DFT results

Within MS-PBEl, V4N (Cmmm) is found to have an energy of formation of -0.54 eV per atom.
Ta3Cu (P4/mmm) was studied in r²SCAN+rVV10, where its density of states within about 0.2 eV of the Fermi level equals 0.884 states/eV per atom and its mean Fermi velocity equals 3.676 10⁵ m/s.
Within r²SCAN, Mg3ZnGe2O8 (Cm) is found to have a theoretical band gap of 3.36 eV.
Within WC+SOC, TiPd2 (I4/mmm) (ε_[100] = +2%, uniaxial) is found to have a theoretical band gap of 0.00 eV.